Simulation summary

* ordered Ga0.75Al0.25P0.5As0.5 (Fmm2, #42), +5.4% [010]/[001] shear strain: PBEsol (remark: doubtful) ε_∞ (isotropic average) 11.24, n_avg (long-wavelength limit, mean over directions) 3.352
* Bi2Na2O2SSe (P4mm, #99), ε_[001] = -0.75%, uniaxial: PBEsol ε_∞ (isotropic average) 8.370, n_avg (long-wavelength limit, mean over directions) 2.893
* ordered Zn0.5Cd0.5Se (Cm, #8), 1 GPa: PBEsol (remark: doubtful) ε_∞ (isotropic average) 7.756, n_avg (long-wavelength limit, mean over directions) 2.785
* ordered SrS0.25Se0.75 (Pmmm, #47): r²SCAN ε_∞ (isotropic average) 4.587, n_avg (long-wavelength limit, mean over directions) 2.142